Computed values

According to harmonic transition-state theory on optB88-vdW//rev-vdW-DF2, the surface reaction SiFCH₃_ads → CH₃_ads + SiF_ads over Pt(111) (remark: the same calculation in rev-vdW-DF2 missed its lab check on barriers) has a log10(kf/s⁻¹) at 200 °C of 5.2, a log10(kf/s⁻¹) at 300 °C of 6.4, a log10(kf/s⁻¹) at 400 °C of 7.3 and a log10 of the reverse rate constant in s⁻¹ at 300 °C, per site at unit coverages of 4.7.
According to TASK on r2SCAN geometries, bulk InN (P63mc) in which carbon occupies 6.25% of the indium positions (impurity density 2.0×10²¹ cm⁻³) (periodic array of neutral dopants, at the undoped r2SCAN lattice, site symmetry m, no spin-orbit coupling) (remark: not checked against measurements; the host is distorted throughout the cell; one dopant per cell can't show mixed charge states) has a free electrons per dopant of 1.
At the HSE06 on r2SCAN+rVV10 geometries level, polar orthorhombic ZrO₂ (space group Pca2_1) with 6.25% of the cations replaced by Sc and 3.12% by W (stress-free, one quasi-random Zr29Sc2WO64 cell, uniform polarization reversal through the tetragonal structure) shows a theoretical E_gap (at the transition state) of 4.28 eV.
At the ωB97M-V//r2SCAN+rVV10 level, AlEt3 adsorbed on bare AlN(10-10) (coverage 1.08 per nm², reacted: split into AlC4H10 (on Al and N) and C2H5 (on Al), 1 Al-C bond opened) (remark: not checked against measurements; counts from the monomer, though the vapour can be largely dimers; other products may be lower) shows a reaction energy for chemisorption from the gas, with reaction at the surface (negative = exothermic) of -4.15 eV.
At the RPBE level, Zr-for-Co substitution at the coincidence-site-lattice interface of CoSi₂(111) (Si-terminated) and TaN(0001) (WC-type, Ta-terminated) (one solute atom per 0.86 nm², matched at 7:12 surface cells, rotated by 10.9°, TaN strained by -2.2% and -2.2%) (remark: not checked against measurements; an idealized interface, with no sites tried inside the TaN) shows a segregation energy from its most stable form, off the lattice sites beside an empty Co site, in bulk CoSi2 (negative if bound) (most stable site) of -2.13 eV.
According to r2SCAN on r2SCAN+rVV10 geometries, a C atom (bonded to 3 H and N; one of 8 alike) of intact adsorbed Sn(NMe2)4 on bare TiN(100) (coverage 0.86 per nm²) (remark: at best metastable, as a reacted form is lower) has a ground-state Bader charge of C of 0.34 e and a peak-to-peak variation of the initial-state carbon 1s shift among like atoms of 0.47 eV.
According to HSE06 ΔSCF, an O atom (bonded to 3 Al at 1.73 to 2.04 Å; 5.0 Å from the defect's centre; 4.3 Å into the amorphous Al2O3 from the interface) at an O vacancy (charge 0; 0.4 Å into the amorphous Al2O3 from the interface) in a stack of a-Al₂O₃/a-In₃GaZn₂O₈ stack (remark: atoms' shifts narrowly missed their lab check; one small model of the interface) has an O 1s core-level shift relative to the same atom in the defect-free structure of 0.11 eV.
According to r2SCAN, wurtzite AlN co-doped with Mg (8.33% of cation sites) and Zr (8.33% of cation sites) ((0001) film at +3% biaxial strain, one quasi-random Al40Mg4Zr4N48 cell, uniform polarization reversal through the layered hexagonal structure) (remark: not checked against measurements) has a barrier height for polarization switching of 144.6 meV per formula unit, a ΔE between final and initial polarization states, E_final − E_initial, with dopants kept on their original sites of -0.5 meV per formula unit and a spontaneous polarization Ps (half the switched charge along c) of 107.4 μC/cm2.